DFT results

compound & symmetry & system & method & remark & isotropic hyperfine constant a(²⁹Si) [MHz] & ²⁹Si anisotropic HFCC A$_{aniso}$ (A∥ = A$_{iso}$ + 2A_aniso) [MHz] \\
\hline
diamond cubic Si & - & Ni$_\text{i}$-Ga$_\text{Si}$ associate, charge 0, spin 1/2, about Cs symmetry, nucleus: Si with 4 Si at 2.34 to 2.36 Å, 4.47 Å from the atom with the most spin, mean of 2 alike & r2SCAN on HSE06 geometries & the isotropic part lacks core polarization & -6.29 & -2.54 \\
4H-SiC & P6$_3$mc, hexagonal & Ti$_\text{Si}$-Si$_\text{C}$ associate, 4H polytype, charge -1, spin 1/2, on the quasi-cubic site of C and the quasi-cubic site of Si, about Cs symmetry, nucleus: Si with 4 C at 1.84 to 1.89 Å, 3.16 Å from the atom with the most spin, mean of 2 alike & hybrid DFT (HSE06) & the isotropic part lacks core polarization & -10.9 & -0.73 \\